Compound; Symmetry; Theory; Remark; Crystallographic density D_x [g/cm3]; experiment
PdS2O7; P2_1/c; r2SCAN meta-GGA; -; 3.53; -
NiPd2F9; P321; r²SCAN+U; -; 4.75; -
β-Hf; -; r2SCAN meta-GGA; elastically unstable; 13.4; density = 12.61 g/cm³ (bcc, 2273 K)
Pd5Sc6Si; Cmmm; r2SCAN meta-GGA; -; 6.42; -
IrRh3La8; Cm; r2SCAN meta-GGA; elastically unstable; 7.02; -
NiTeSe; Cm; r²SCAN+rVV10; elastically unstable; 6.98; NiTeSe (kitkaite, P-3m1): density = 7.19 g/cm³ (from lattice constants, X-ray)
Ba4OS3; Pmm2; r²SCAN+rVV10; -; 4.55; -
C13H15Cl2NO2; P-1; r²SCAN+rVV10; -; 1.46; -
VMo2Te4Se2; P3m1; r²SCAN+rVV10; -; 6.81; -
C6H6O6U; Pnnm; r²SCAN+rVV10; -; 3.23; -
MoTiBa3O8; R3m; r2SCAN meta-GGA; -; 5.20; -
NiSrF5; C2/c; r²SCAN+U; -; 3.77; -
Al2Co3V; P4/mmm; r2SCAN meta-GGA; -; 6.65; -
tetragonal YbC2; -; r2SCAN meta-GGA; -; 7.81; density = 8.1 g/cm³
AgMnF5; C2/c; r²SCAN+U; -; 4.38; -
Zn3GeF8; Cm; r2SCAN meta-GGA; elastically unstable; 3.82; -